Computed values

Formula & Space group & Case & Functional & Remark & Result \\
\hline
hexagonal gallium nitride & - & point defect Zn_i, net charge +2 per defect, number density 1 x 10^20/cm^3, scattering by free charge carriers excluded & r²SCAN + T-matrix and Boltzmann transport & this method missed its lab check on dopants that give free carriers; the defect's scattering is probably a little low & mean phonon-defect scattering rate τ⁻¹ at 1 THz from the force-constant perturbation VK alone 0.066 ns⁻¹; mean phonon-defect scattering rate τ⁻¹ at 1.5 THz from the force-constant perturbation VK alone 0.40 ns⁻¹; mean phonon-defect scattering rate τ⁻¹ at 2 THz from the force-constant perturbation VK alone 1.6 ns⁻¹; mean phonon-defect scattering rate τ⁻¹ at 3 THz from the force-constant perturbation VK alone 16 ns⁻¹; mean phonon-defect scattering rate τ⁻¹ at 4 THz from the force-constant perturbation VK alone 120 ns⁻¹; mean phonon-defect scattering rate τ⁻¹ at 6 THz from the force-constant perturbation VK alone 120 ns⁻¹ \\
diamond cubic Si & Fd-3m & H on Si's site, charge +1, H relaxed off the site, like an interstitial beside a vacancy, no free-carrier scattering, 1e20 defects/cm³ & PBEsol (partly with r²SCAN force constants) + T-matrix and Boltzmann transport & the same calculation in r2SCAN missed its lab check on dopants that give free carriers; from a small supercell, whose images affect the defect strongly; rough, as an atom is too loosely held to be harmonic; sensitive to a small gap between the defect's levels & mean phonon-defect scattering rate τ⁻¹ at 1 THz from the force-constant perturbation VK alone 64 ns⁻¹; mean phonon-defect scattering rate τ⁻¹ at 1.5 THz from the force-constant perturbation VK alone 150 ns⁻¹; mean phonon-defect scattering rate τ⁻¹ at 2 THz from the force-constant perturbation VK alone 330 ns⁻¹; mean phonon-defect scattering rate τ⁻¹ at 3 THz from the force-constant perturbation VK alone 75 ns⁻¹; mean phonon-defect scattering rate τ⁻¹ at 4 THz from the force-constant perturbation VK alone 120 ns⁻¹; mean phonon-defect scattering rate τ⁻¹ at 6 THz from the force-constant perturbation VK alone 110 ns⁻¹ \\
beta-silicon nitride & - & point defect H_N, N site at Wyckoff position 2c (3-fold axis), charge state 0, relaxed geometry with off-site H, defect density 1e20 cm⁻³ & r²SCAN + T-matrix and Boltzmann transport & this method missed its lab check; this method makes the pure crystal's conductivity far too high; rough, as an atom is too loosely held to be harmonic & mean phonon-defect scattering rate τ⁻¹ at 2 THz from the force-constant perturbation VK alone 11 ns⁻¹; mean phonon-defect scattering rate τ⁻¹ at 3 THz from the force-constant perturbation VK alone 270 ns⁻¹; mean phonon-defect scattering rate τ⁻¹ at 4 THz from the force-constant perturbation VK alone 190 ns⁻¹; mean phonon-defect scattering rate τ⁻¹ at 6 THz from the force-constant perturbation VK alone 93 ns⁻¹; mean phonon-defect scattering rate τ⁻¹ at 8 THz from the force-constant perturbation VK alone 110 ns⁻¹; mean phonon-defect scattering rate τ⁻¹ at 12 THz from the force-constant perturbation VK alone 90 ns⁻¹ \\
zincblende aluminum phosphide & - & point defect As_P, neutral defects at 1e20 cm⁻³ & HSE06 (partly with r²SCAN force constants) + T-matrix and Boltzmann transport & the same calculation in r2SCAN missed its lab check & mean phonon-defect scattering rate τ⁻¹ at 1 THz from the force-constant perturbation VK alone 0.00097 ns⁻¹; mean phonon-defect scattering rate τ⁻¹ at 1.5 THz from the force-constant perturbation VK alone 0.0061 ns⁻¹; mean phonon-defect scattering rate τ⁻¹ at 2 THz from the force-constant perturbation VK alone 0.027 ns⁻¹; mean phonon-defect scattering rate τ⁻¹ at 3 THz from the force-constant perturbation VK alone 0.33 ns⁻¹; mean phonon-defect scattering rate τ⁻¹ at 4 THz from the force-constant perturbation VK alone 2.7 ns⁻¹; mean phonon-defect scattering rate τ⁻¹ at 6 THz from the force-constant perturbation VK alone 4.4 ns⁻¹ \\
3C-silicon carbide & F-43m, #216 & point defect Cr_C, 1 × 10²⁰ defects per cm³ in the +1 charge state, 3 unpaired spins each, chromium displaced to an interstitial-like position next to its vacated site, excluding scattering by free carriers & PBEsol (partly with r²SCAN force constants) + T-matrix and Boltzmann transport & the same calculation in r2SCAN missed its lab check on dopants that give free carriers; the defect's scattering is probably a little low; leaves out scattering by the defect's spin or reorientation & mean phonon-defect scattering rate τ⁻¹ at 2 THz from the force-constant perturbation VK alone 2.2 ns⁻¹; mean phonon-defect scattering rate τ⁻¹ at 3 THz from the force-constant perturbation VK alone 42 ns⁻¹; mean phonon-defect scattering rate τ⁻¹ at 4 THz from the force-constant perturbation VK alone 230 ns⁻¹; mean phonon-defect scattering rate τ⁻¹ at 6 THz from the force-constant perturbation VK alone 94 ns⁻¹; mean phonon-defect scattering rate τ⁻¹ at 8 THz from the force-constant perturbation VK alone 180 ns⁻¹; mean phonon-defect scattering rate τ⁻¹ at 12 THz from the force-constant perturbation VK alone 160 ns⁻¹ \\
cubic indium phosphide & F-43m, #216 & point defect As_In, neutral defects at 1e20 cm⁻³ & HSE06 (partly with r²SCAN force constants) + T-matrix and Boltzmann transport & the same calculation in r2SCAN missed its lab check; from a small supercell, whose images affect the defect strongly & mean phonon-defect scattering rate τ⁻¹ at 0.5 THz from the force-constant perturbation VK alone 0.80 ns⁻¹; mean phonon-defect scattering rate τ⁻¹ at 1 THz from the force-constant perturbation VK alone 28 ns⁻¹; mean phonon-defect scattering rate τ⁻¹ at 1.5 THz from the force-constant perturbation VK alone 170 ns⁻¹; mean phonon-defect scattering rate τ⁻¹ at 2 THz from the force-constant perturbation VK alone 54 ns⁻¹; mean phonon-defect scattering rate τ⁻¹ at 3 THz from the force-constant perturbation VK alone 18 ns⁻¹ \\
monoclinic hafnium oxide & P21/c, #14 & point defect Na_Hf, net charge -3 per defect, number density 1 x 10^20/cm^3, scattering by free charge carriers excluded & PBEsol (partly with r²SCAN force constants) + T-matrix and Boltzmann transport & the same calculation in r2SCAN missed its lab check on dopants that give free carriers; the defect's scattering is probably a little low; the host's anharmonic force constants fit less well than usual & mean phonon-defect scattering rate τ⁻¹ at 1.5 THz from the force-constant perturbation VK alone 9.8 ns⁻¹; mean phonon-defect scattering rate τ⁻¹ at 2 THz from the force-constant perturbation VK alone 67 ns⁻¹; mean phonon-defect scattering rate τ⁻¹ at 3 THz from the force-constant perturbation VK alone 120 ns⁻¹; mean phonon-defect scattering rate τ⁻¹ at 4 THz from the force-constant perturbation VK alone 87 ns⁻¹; mean phonon-defect scattering rate τ⁻¹ at 6 THz from the force-constant perturbation VK alone 110 ns⁻¹; mean phonon-defect scattering rate τ⁻¹ at 8 THz from the force-constant perturbation VK alone 100 ns⁻¹ \\
wurtzite aluminum nitride & - & point defect Zn_Al, net charge -1 per defect, number density 1 x 10^20/cm^3, scattering by free charge carriers excluded & r²SCAN + T-matrix and Boltzmann transport & this method missed its lab check on dopants that give free carriers; the defect's scattering is probably a little low & mean phonon-defect scattering rate τ⁻¹ at 2 THz from the force-constant perturbation VK alone 0.073 ns⁻¹; mean phonon-defect scattering rate τ⁻¹ at 3 THz from the force-constant perturbation VK alone 0.39 ns⁻¹; mean phonon-defect scattering rate τ⁻¹ at 4 THz from the force-constant perturbation VK alone 1.4 ns⁻¹; mean phonon-defect scattering rate τ⁻¹ at 6 THz from the force-constant perturbation VK alone 22 ns⁻¹; mean phonon-defect scattering rate τ⁻¹ at 8 THz from the force-constant perturbation VK alone 70 ns⁻¹; mean phonon-defect scattering rate τ⁻¹ at 12 THz from the force-constant perturbation VK alone 63 ns⁻¹ \\
diamond-cubic Ge & Fd-3m & Pd on Ge's site, neutral, 1e20 defects/cm³ & r²SCAN + T-matrix and Boltzmann transport & this method missed its lab check; the change in the bonds probably reaches beyond the atoms calculated; rough, as its electronic state depends on the k-points; rough, as an atom is too loosely held to be harmonic; rough, as its distortion may be an artifact of one k-point & mean phonon-defect scattering rate τ⁻¹ at 0.5 THz from the force-constant perturbation VK alone 15 ns⁻¹; mean phonon-defect scattering rate τ⁻¹ at 1 THz from the force-constant perturbation VK alone 320 ns⁻¹; mean phonon-defect scattering rate τ⁻¹ at 1.5 THz from the force-constant perturbation VK alone 37 ns⁻¹; mean phonon-defect scattering rate τ⁻¹ at 2 THz from the force-constant perturbation VK alone 55 ns⁻¹; mean phonon-defect scattering rate τ⁻¹ at 3 THz from the force-constant perturbation VK alone 78 ns⁻¹; mean phonon-defect scattering rate τ⁻¹ at 4 THz from the force-constant perturbation VK alone 15 ns⁻¹ \\
β-Ga2O3 & C2/m & Be on Ga's site, tetrahedral Ga site, charge -1, no free-carrier scattering, 1e20 defects/cm³ & PBEsol (partly with r²SCAN force constants) + T-matrix and Boltzmann transport & the same calculation in r2SCAN missed its lab check on dopants that give free carriers; the defect's scattering is probably a little low; the change in the bonds probably reaches beyond the atoms calculated; the longest shear waves are probably too slow & mean phonon-defect scattering rate τ⁻¹ at 1 THz from the force-constant perturbation VK alone 0.053 ns⁻¹ \\
indium gallium zinc oxide (ZnInGaO4) & R3m, #160 & point defect As_Zn, ordered cell, defect charge +3, defect density 1e20 cm⁻³, scattering by free carriers not included & PBEsol (partly with r²SCAN force constants) + T-matrix and Boltzmann transport & the same calculation in r2SCAN missed its lab check on dopants that give free carriers; the defect's scattering is probably a little low; the real, disordered material conducts heat much less well & mean phonon-defect scattering rate τ⁻¹ at 0.5 THz from the force-constant perturbation VK alone 0.12 ns⁻¹; mean phonon-defect scattering rate τ⁻¹ at 1 THz from the force-constant perturbation VK alone 2.1 ns⁻¹; mean phonon-defect scattering rate τ⁻¹ at 1.5 THz from the force-constant perturbation VK alone 15 ns⁻¹; mean phonon-defect scattering rate τ⁻¹ at 2 THz from the force-constant perturbation VK alone 95 ns⁻¹; mean phonon-defect scattering rate τ⁻¹ at 3 THz from the force-constant perturbation VK alone 85 ns⁻¹; mean phonon-defect scattering rate τ⁻¹ at 4 THz from the force-constant perturbation VK alone 110 ns⁻¹ \\
zincblende gallium arsenide & - & point defect Ge_Ga, net charge +1 per defect, number density 1 x 10^20/cm^3, scattering by free charge carriers excluded & r²SCAN + T-matrix and Boltzmann transport & this method missed its lab check on dopants that give free carriers; the defect's scattering is probably a little low & mean phonon-defect scattering rate τ⁻¹ at 0.5 THz from the force-constant perturbation VK alone 0.0010 ns⁻¹; mean phonon-defect scattering rate τ⁻¹ at 1 THz from the force-constant perturbation VK alone 0.019 ns⁻¹; mean phonon-defect scattering rate τ⁻¹ at 1.5 THz from the force-constant perturbation VK alone 0.17 ns⁻¹; mean phonon-defect scattering rate τ⁻¹ at 2 THz from the force-constant perturbation VK alone 2.4 ns⁻¹; mean phonon-defect scattering rate τ⁻¹ at 3 THz from the force-constant perturbation VK alone 6.3 ns⁻¹; mean phonon-defect scattering rate τ⁻¹ at 4 THz from the force-constant perturbation VK alone 0.73 ns⁻¹ \\
C & Fd-3m & Sc on C's site, charge +1, no free-carrier scattering, 1e20 defects/cm³ & r²SCAN + T-matrix and Boltzmann transport & this method missed its lab check on dopants that give free carriers; rough, as its electronic state depends on the k-points & mean phonon-defect scattering rate τ⁻¹ at 4 THz from the force-constant perturbation VK alone 1.1 ns⁻¹; mean phonon-defect scattering rate τ⁻¹ at 6 THz from the force-constant perturbation VK alone 48 ns⁻¹; mean phonon-defect scattering rate τ⁻¹ at 8 THz from the force-constant perturbation VK alone 29 ns⁻¹; mean phonon-defect scattering rate τ⁻¹ at 12 THz from the force-constant perturbation VK alone 180 ns⁻¹; mean phonon-defect scattering rate τ⁻¹ at 16 THz from the force-constant perturbation VK alone 190 ns⁻¹; mean phonon-defect scattering rate τ⁻¹ at 24 THz from the force-constant perturbation VK alone 140 ns⁻¹ \\
sapphire (alumina) & - & point defect F_i, net charge -1 per defect, number density 1 x 10^20/cm^3, scattering by free charge carriers excluded & PBEsol (partly with r²SCAN force constants) + T-matrix and Boltzmann transport & the same calculation in r2SCAN missed its lab check on dopants that give free carriers; the defect's scattering is probably a little low & mean phonon-defect scattering rate τ⁻¹ at 2 THz from the force-constant perturbation VK alone 0.53 ns⁻¹; mean phonon-defect scattering rate τ⁻¹ at 3 THz from the force-constant perturbation VK alone 2.7 ns⁻¹; mean phonon-defect scattering rate τ⁻¹ at 4 THz from the force-constant perturbation VK alone 8.5 ns⁻¹; mean phonon-defect scattering rate τ⁻¹ at 6 THz from the force-constant perturbation VK alone 82 ns⁻¹; mean phonon-defect scattering rate τ⁻¹ at 8 THz from the force-constant perturbation VK alone 120 ns⁻¹; mean phonon-defect scattering rate τ⁻¹ at 12 THz from the force-constant perturbation VK alone 160 ns⁻¹ \\
cubic boron arsenide & - & point defect Zn_i, net charge +2 per defect, number density 1 x 10^20/cm^3, scattering by free charge carriers excluded & PBEsol (partly with r²SCAN force constants) + T-matrix and Boltzmann transport & the same calculation in r2SCAN missed its lab check on dopants that give free carriers & mean phonon-defect scattering rate τ⁻¹ at 1.5 THz from the force-constant perturbation VK alone 0.13 ns⁻¹; mean phonon-defect scattering rate τ⁻¹ at 2 THz from the force-constant perturbation VK alone 0.47 ns⁻¹; mean phonon-defect scattering rate τ⁻¹ at 3 THz from the force-constant perturbation VK alone 3.9 ns⁻¹; mean phonon-defect scattering rate τ⁻¹ at 4 THz from the force-constant perturbation VK alone 31 ns⁻¹; mean phonon-defect scattering rate τ⁻¹ at 6 THz from the force-constant perturbation VK alone 75 ns⁻¹; mean phonon-defect scattering rate τ⁻¹ at 8 THz from the force-constant perturbation VK alone 65 ns⁻¹ \\
zincblende aluminum arsenide & F-43m, #216 & point defect Cl_As, net charge +2 per defect, number density 1 x 10^20/cm^3, scattering by free charge carriers excluded & r²SCAN + T-matrix and Boltzmann transport & this method missed its lab check on dopants that give free carriers; the defect's scattering is probably a little low; rough, as an atom is too loosely held to be harmonic & mean phonon-defect scattering rate τ⁻¹ at 0.5 THz from the force-constant perturbation VK alone 14 ns⁻¹; mean phonon-defect scattering rate τ⁻¹ at 1 THz from the force-constant perturbation VK alone 17 ns⁻¹; mean phonon-defect scattering rate τ⁻¹ at 1.5 THz from the force-constant perturbation VK alone 22 ns⁻¹; mean phonon-defect scattering rate τ⁻¹ at 2 THz from the force-constant perturbation VK alone 10 ns⁻¹; mean phonon-defect scattering rate τ⁻¹ at 3 THz from the force-constant perturbation VK alone 36 ns⁻¹; mean phonon-defect scattering rate τ⁻¹ at 4 THz from the force-constant perturbation VK alone 33 ns⁻¹ \\
cassiterite (tin dioxide) & - & point defect H_O, net charge +1 per defect, number density 1 x 10^20/cm^3, scattering by free charge carriers excluded & PBEsol (partly with r²SCAN force constants) + T-matrix and Boltzmann transport & the same calculation in r2SCAN missed its lab check on dopants that give free carriers; the defect's scattering is probably a little low; rough, as a distortion around the defect is nearly unstable & mean phonon-defect scattering rate τ⁻¹ at 1.5 THz from the force-constant perturbation VK alone 26 ns⁻¹; mean phonon-defect scattering rate τ⁻¹ at 2 THz from the force-constant perturbation VK alone 110 ns⁻¹; mean phonon-defect scattering rate τ⁻¹ at 3 THz from the force-constant perturbation VK alone 48 ns⁻¹; mean phonon-defect scattering rate τ⁻¹ at 4 THz from the force-constant perturbation VK alone 43 ns⁻¹; mean phonon-defect scattering rate τ⁻¹ at 6 THz from the force-constant perturbation VK alone 56 ns⁻¹; mean phonon-defect scattering rate τ⁻¹ at 8 THz from the force-constant perturbation VK alone 49 ns⁻¹ \\
zincblende gallium phosphide & - & point defect Si_i, net charge +2 per defect, number density 1 x 10^20/cm^3, scattering by free charge carriers excluded & PBEsol (partly with r²SCAN force constants) + T-matrix and Boltzmann transport & the same calculation in r2SCAN missed its lab check on dopants that give free carriers; the defect's scattering is probably a little low; from a small supercell, whose images affect the defect strongly & mean phonon-defect scattering rate τ⁻¹ at 0.5 THz from the force-constant perturbation VK alone 0.0040 ns⁻¹; mean phonon-defect scattering rate τ⁻¹ at 1 THz from the force-constant perturbation VK alone 0.071 ns⁻¹; mean phonon-defect scattering rate τ⁻¹ at 1.5 THz from the force-constant perturbation VK alone 0.71 ns⁻¹; mean phonon-defect scattering rate τ⁻¹ at 2 THz from the force-constant perturbation VK alone 7.8 ns⁻¹; mean phonon-defect scattering rate τ⁻¹ at 3 THz from the force-constant perturbation VK alone 83 ns⁻¹ \\
rocksalt magnesium oxide & - & point defect C_Mg, defect charge +2, C in a relaxed off-site position, scattering by free carriers excluded, 1e20 defects per cm³ & r²SCAN + T-matrix and Boltzmann transport & this method missed its lab check on dopants that give free carriers; the defect's scattering is probably a little low & mean phonon-defect scattering rate τ⁻¹ at 2 THz from the force-constant perturbation VK alone 3.8 ns⁻¹; mean phonon-defect scattering rate τ⁻¹ at 3 THz from the force-constant perturbation VK alone 17 ns⁻¹; mean phonon-defect scattering rate τ⁻¹ at 4 THz from the force-constant perturbation VK alone 49 ns⁻¹; mean phonon-defect scattering rate τ⁻¹ at 6 THz from the force-constant perturbation VK alone 220 ns⁻¹; mean phonon-defect scattering rate τ⁻¹ at 8 THz from the force-constant perturbation VK alone 250 ns⁻¹; mean phonon-defect scattering rate τ⁻¹ at 12 THz from the force-constant perturbation VK alone 270 ns⁻¹ \\
bixbyite indium oxide & - & point defect Zn_i, net charge +2 per defect, number density 1 x 10^20/cm^3, scattering by free charge carriers excluded & r²SCAN + T-matrix and Boltzmann transport & this method missed its lab check on dopants that give free carriers; the defect's scattering is probably a little low & mean phonon-defect scattering rate τ⁻¹ at 0.5 THz from the force-constant perturbation VK alone 0.16 ns⁻¹; mean phonon-defect scattering rate τ⁻¹ at 1 THz from the force-constant perturbation VK alone 3.2 ns⁻¹; mean phonon-defect scattering rate τ⁻¹ at 1.5 THz from the force-constant perturbation VK alone 25 ns⁻¹; mean phonon-defect scattering rate τ⁻¹ at 2 THz from the force-constant perturbation VK alone 96 ns⁻¹; mean phonon-defect scattering rate τ⁻¹ at 3 THz from the force-constant perturbation VK alone 120 ns⁻¹; mean phonon-defect scattering rate τ⁻¹ at 4 THz from the force-constant perturbation VK alone 110 ns⁻¹ \\
wurtzite zinc oxide & P63mc, #186 & point defect Se_O, neutral defects at 1e20 cm⁻³ & r²SCAN + T-matrix and Boltzmann transport & this method missed its lab check; the longest shear waves are probably too slow & mean phonon-defect scattering rate τ⁻¹ at 0.5 THz from the force-constant perturbation VK alone 0.015 ns⁻¹; mean phonon-defect scattering rate τ⁻¹ at 1 THz from the force-constant perturbation VK alone 0.24 ns⁻¹ \\
zincblende boron phosphide & - & point defect W_B, net charge -1 per defect, number density 1 x 10^20/cm^3, scattering by free charge carriers excluded & r²SCAN + T-matrix and Boltzmann transport & this method missed its lab check on dopants that give free carriers & mean phonon-defect scattering rate τ⁻¹ at 1.5 THz from the force-constant perturbation VK alone 0.083 ns⁻¹; mean phonon-defect scattering rate τ⁻¹ at 2 THz from the force-constant perturbation VK alone 0.26 ns⁻¹; mean phonon-defect scattering rate τ⁻¹ at 3 THz from the force-constant perturbation VK alone 1.4 ns⁻¹; mean phonon-defect scattering rate τ⁻¹ at 4 THz from the force-constant perturbation VK alone 4.7 ns⁻¹; mean phonon-defect scattering rate τ⁻¹ at 6 THz from the force-constant perturbation VK alone 71 ns⁻¹; mean phonon-defect scattering rate τ⁻¹ at 8 THz from the force-constant perturbation VK alone 180 ns⁻¹ \\
wurtzite beryllium oxide & - & point defect B_Be, net charge +1 per defect, number density 1 x 10^20/cm^3, scattering by free charge carriers excluded & r²SCAN + T-matrix and Boltzmann transport & this method missed its lab check on dopants that give free carriers; the defect's scattering is probably a little low & mean phonon-defect scattering rate τ⁻¹ at 3 THz from the force-constant perturbation VK alone 0.031 ns⁻¹; mean phonon-defect scattering rate τ⁻¹ at 4 THz from the force-constant perturbation VK alone 0.13 ns⁻¹; mean phonon-defect scattering rate τ⁻¹ at 6 THz from the force-constant perturbation VK alone 1.1 ns⁻¹; mean phonon-defect scattering rate τ⁻¹ at 8 THz from the force-constant perturbation VK alone 5.0 ns⁻¹; mean phonon-defect scattering rate τ⁻¹ at 12 THz from the force-constant perturbation VK alone 42 ns⁻¹; mean phonon-defect scattering rate τ⁻¹ at 16 THz from the force-constant perturbation VK alone 100 ns⁻¹ \\
zinc-blende InAs & F-43m & Ge on As's site, charge -1, no free-carrier scattering, 1e20 defects/cm³ & r²SCAN + T-matrix and Boltzmann transport & this method missed its lab check on dopants that give free carriers; the defect's scattering is probably a little low; the change in the bonds probably reaches beyond the atoms calculated; the host's gap nearly or wholly closes in this functional & mean phonon-defect scattering rate τ⁻¹ at 0.5 THz from the force-constant perturbation VK alone 0.0082 ns⁻¹; mean phonon-defect scattering rate τ⁻¹ at 1 THz from the force-constant perturbation VK alone 0.36 ns⁻¹; mean phonon-defect scattering rate τ⁻¹ at 1.5 THz from the force-constant perturbation VK alone 16 ns⁻¹; mean phonon-defect scattering rate τ⁻¹ at 2 THz from the force-constant perturbation VK alone 9.4 ns⁻¹ \\